Relaxed structures from a DFT study of Mg on Al's site in AlN (P63mc)

They can include metastable forms and reference structures, such as a clean host or a free molecule. Learned potentials proposed many of the starting structures, and made any amorphous part.

A periodic cell (Al79MgN80, net moment 1 μB), relaxed in HSE06:
160
Lattice="-12.4285 0 0 6.2142 -5.3817 9.9579 -1.5536 13.4542 0" pbc="T T T"
Al -7.757 4.493 0.001
Al -4.663 4.482 0.001
Al -9.313 7.163 0
Al -6.212 7.176 0
Al -3.117 7.166 0.001
N -7.755 -0.895 1.9
N -4.66 -0.892 1.901
N -1.566 -0.894 1.9
N -9.311 1.806 1.9
N -6.212 1.795 1.899
N -3.109 1.797 1.899
N -0.009 1.806 1.9
N -10.875 4.484 1.898
N -7.76 4.489 1.903
N -4.661 4.485 1.902
N -1.559 4.489 1.9
N -9.316 7.166 1.903
N -6.212 7.176 1.902
N -3.112 7.168 1.903
N -0.001 7.172 1.899
N -10.869 9.85 1.899
N -7.765 9.865 1.901
N -4.662 9.866 1.901
N -1.559 9.851 1.9
N -10.874 -0.897 2.111
Al -7.763 0.9 2.487
Al -4.66 0.9 2.489
Al -1.558 0.901 2.486
Al -10.875 0.974 2.496
Al -9.315 3.601 2.487
Al -6.212 3.587 2.49
Al -3.109 3.589 2.49
Al -0.006 3.601 2.488
Al -10.875 6.277 2.487
Al -7.761 6.279 2.497
Al -4.665 6.276 2.497
Al -1.556 6.279 2.489
Al -9.313 8.957 2.486
Al -6.213 8.966 2.494
Al -3.116 8.958 2.487
Al 0 8.963 2.486
Al -10.809 11.621 2.495
Al -1.619 11.621 2.496
Al -7.757 11.659 2.488
Al -4.671 11.66 2.488
N -9.319 -1.796 4.39
N -6.213 -1.793 4.387
N -3.108 -1.793 4.387
N -0.003 -1.796 4.39
N -7.767 0.898 4.387
N -4.661 0.897 4.39
N -1.554 0.899 4.387
N 1.553 0.901 4.39
N -9.322 3.59 4.386
N -6.214 3.586 4.388
N -3.106 3.588 4.389
N -0.001 3.591 4.389
N -7.763 6.281 4.399
N -4.665 6.279 4.399
N -1.554 6.279 4.388
N 1.553 6.278 4.386
N -9.321 8.969 4.385
N -6.214 8.966 4.397
N -3.108 8.969 4.386
N 0 8.968 4.387
Al -7.76 -0.891 4.98
Al -4.661 -0.896 4.98
Al -1.561 -0.891 4.98
Al 1.553 -0.897 4.975
Al -9.313 1.8 4.98
Al -6.212 1.795 4.98
Al -3.109 1.795 4.979
Al -0.009 1.8 4.98
Al -7.766 4.483 4.979
Al -4.661 4.482 4.98
Al -1.556 4.487 4.981
Al 1.554 4.487 4.98
Al -9.322 7.175 4.978
Al -6.214 7.176 5.007
Al -3.107 7.175 4.979
Al 0 7.173 4.977
Al -7.769 9.867 4.978
Al -4.66 9.867 4.978
Al -1.554 9.855 4.981
Al 1.554 9.856 4.98
N -6.222 -3.581 6.871
N -3.099 -3.581 6.872
N 0.001 -3.587 6.877
N 3.106 -3.586 6.877
N -7.771 -0.895 6.875
N -4.66 -0.897 6.879
N -1.549 -0.895 6.875
N 1.553 -0.898 6.871
N -6.214 1.79 6.879
N -3.105 1.789 6.877
N 0.002 1.794 6.876
N 3.104 1.791 6.875
N -7.77 4.473 6.873
N -4.658 4.473 6.874
N -1.553 4.484 6.88
N 1.554 4.485 6.879
N -9.33 7.18 6.872
N -6.214 7.176 6.922
N -3.099 7.179 6.872
N 0 7.177 6.874
Al -6.217 -1.79 7.469
Al -3.104 -1.79 7.47
Al 0.001 -1.794 7.468
Al 3.106 -1.793 7.467
Al -7.769 0.899 7.469
Al -4.66 0.897 7.469
Al -1.551 0.897 7.469
Al 1.552 0.895 7.468
Al -6.214 3.587 7.469
Al -3.104 3.582 7.471
Al 0.001 3.589 7.47
Al 3.104 3.584 7.471
Al -7.79 6.265 7.478
Al -4.638 6.264 7.479
Al -1.55 6.279 7.47
Al 1.55 6.28 7.47
Al -6.214 8.997 7.478
Al -3.108 8.969 7.469
Al 0 8.969 7.468
Al 3.108 8.97 7.468
N -1.551 -4.482 9.37
N 1.554 -4.481 9.367
N 4.658 -4.481 9.37
N -4.661 -4.345 9.351
N -6.229 -1.766 9.367
N -3.091 -1.765 9.368
N 0.003 -1.794 9.367
N 3.104 -1.791 9.367
N -4.66 0.899 9.369
N -1.544 0.897 9.367
N 1.549 0.889 9.366
N 4.655 0.902 9.368
N -6.215 3.584 9.37
N -3.09 3.561 9.369
N 0.001 3.584 9.368
N 3.089 3.562 9.369
N -7.884 6.21 9.35
N -4.545 6.21 9.352
N -1.531 6.277 9.368
N 1.532 6.278 9.368
Mg -6.214 7.177 9.818
Al -6.22 -3.56 9.949
Al -3.102 -3.561 9.949
Al -4.641 4.466 9.948
Al 4.641 4.467 9.948
Al -3.086 7.167 9.948
Al 3.086 7.168 9.948
Al 0.001 -3.587 9.955
Al 3.106 -3.585 9.955
Al -4.661 -0.895 9.952
Al 4.652 -0.887 9.957
Al -6.215 1.792 9.955
Al -1.551 4.482 9.953
Al 1.551 4.485 9.954
Al 0 7.179 9.957

A periodic cell (Al79MgN80, charge -1), relaxed in HSE06:
160
Lattice="-12.4285 0 0 6.2142 -5.3817 9.9579 -1.5536 13.4542 0" pbc="T T T"
Al -7.76 4.489 -0.001
Al -9.316 7.167 0.001
Al -3.114 7.169 -0.001
Al -6.214 12.56 0.004
N -7.763 -0.898 1.905
N -4.66 -0.895 1.905
N -1.557 -0.897 1.905
N -9.318 1.799 1.905
N -6.213 1.793 1.9
N -3.107 1.795 1.901
N -0.002 1.8 1.906
N -10.875 4.485 1.9
N -7.763 4.487 1.901
N -4.66 4.484 1.898
N -1.556 4.487 1.901
N -9.318 7.17 1.902
N -6.212 7.175 1.897
N -3.11 7.171 1.901
N 0 7.175 1.901
N -10.871 9.861 1.903
N -7.766 9.865 1.9
N -4.662 9.867 1.9
N -1.556 9.861 1.903
N -10.874 -0.897 2.041
Al -10.875 0.891 2.501
Al -7.771 0.894 2.486
Al -4.66 0.897 2.489
Al -1.549 0.895 2.486
Al -9.32 3.588 2.487
Al -6.214 3.585 2.486
Al -3.106 3.587 2.487
Al -0.001 3.588 2.489
Al -10.875 6.278 2.487
Al -7.764 6.279 2.491
Al -4.663 6.278 2.491
Al -1.554 6.28 2.488
Al -9.322 8.969 2.486
Al -6.213 8.969 2.489
Al -3.106 8.97 2.485
Al 0 8.974 2.486
Al -10.88 11.662 2.501
Al -7.769 11.662 2.489
Al -4.659 11.662 2.489
Al -1.548 11.663 2.501
N -9.305 -1.804 4.412
N -6.21 -1.793 4.389
N -3.11 -1.793 4.389
N -0.016 -1.804 4.411
N -7.767 0.898 4.392
N -4.66 0.898 4.391
N -1.554 0.898 4.392
N 1.553 0.917 4.412
N -9.321 3.593 4.388
N -6.213 3.585 4.383
N -3.106 3.588 4.387
N -0.002 3.594 4.392
N -7.764 6.28 4.389
N -4.663 6.277 4.389
N -1.553 6.279 4.386
N 1.553 6.279 4.386
N -9.32 8.967 4.384
N -6.214 8.967 4.388
N -3.109 8.966 4.384
N 0 8.969 4.391
Al 1.554 -0.898 4.949
Al -7.764 -0.898 4.983
Al -4.66 -0.898 4.98
Al -1.557 -0.898 4.983
Al -9.32 1.799 4.982
Al -6.215 1.794 4.979
Al -3.106 1.794 4.979
Al -0.001 1.799 4.983
Al -7.766 4.484 4.976
Al -4.661 4.482 4.977
Al -1.555 4.488 4.98
Al 1.555 4.487 4.98
Al -9.321 7.176 4.976
Al -6.213 7.176 4.996
Al -3.108 7.176 4.976
Al 0 7.176 4.978
Al -7.769 9.866 4.976
Al -4.659 9.866 4.976
Al -1.557 9.862 4.983
Al 1.557 9.862 4.983
N -6.222 -3.583 6.866
N -3.098 -3.582 6.866
N 0.001 -3.593 6.884
N 3.107 -3.592 6.884
N -7.766 -0.893 6.883
N -4.66 -0.898 6.881
N -1.554 -0.894 6.882
N 1.554 -0.898 6.869
N -6.213 1.792 6.88
N -3.106 1.792 6.878
N -0.003 1.798 6.884
N 3.11 1.795 6.882
N -7.767 4.474 6.866
N -4.66 4.473 6.866
N -1.555 4.486 6.88
N 1.555 4.486 6.88
N -9.328 7.179 6.865
N -6.213 7.176 6.894
N -3.099 7.179 6.865
N 0 7.174 6.876
Al -6.215 -1.796 7.473
Al -3.105 -1.796 7.473
Al 0.002 -1.795 7.46
Al 3.106 -1.794 7.46
Al -7.767 0.899 7.471
Al -4.66 0.896 7.47
Al -1.553 0.898 7.47
Al 1.554 0.894 7.459
Al -6.214 3.591 7.47
Al -3.109 3.587 7.473
Al 0 3.591 7.471
Al 3.11 3.589 7.473
Al -7.781 6.27 7.482
Al -4.647 6.27 7.482
Al -1.555 6.282 7.473
Al 1.555 6.282 7.472
Al -6.214 8.986 7.482
Al -3.111 8.966 7.471
Al 0 8.967 7.471
Al 3.111 8.967 7.471
N -4.661 -4.351 9.331
N -7.88 6.212 9.33
N -4.548 6.212 9.331
N -1.553 -4.484 9.371
N 1.554 -4.482 9.371
N 4.66 -4.483 9.371
N -6.228 -1.77 9.371
N -3.093 -1.769 9.371
N 0.002 -1.795 9.365
N 3.105 -1.792 9.366
N -4.66 0.898 9.37
N -1.546 0.897 9.37
N 1.55 0.89 9.364
N 4.657 0.902 9.371
N -6.214 3.585 9.369
N -3.093 3.563 9.37
N 0.001 3.587 9.369
N 3.092 3.566 9.371
N -1.533 6.28 9.37
N 1.533 6.281 9.37
Mg -6.214 7.176 9.947
Al -6.206 -3.573 9.954
Al -3.115 -3.574 9.953
Al -0.003 -3.59 9.955
Al 3.111 -3.588 9.955
Al -4.661 -0.898 9.955
Al 1.553 -0.901 9.954
Al 4.655 -0.89 9.957
Al -6.214 1.798 9.957
Al 0.003 1.796 9.954
Al -4.645 4.484 9.952
Al -1.554 4.486 9.954
Al 1.555 4.488 9.954
Al 4.645 4.485 9.952
Al -3.103 7.162 9.953
Al 3.103 7.163 9.953
